compound  space group  functional  result
Sr2Cu2O5  Pmma  DFT-PBEsol  net spin moment 0.00 μ_B/atom
Lu$_{2}$AgTlSe$_{4}$  #166  hybrid DFT (HSE06)  computed VBM–CBM gap 2.13 eV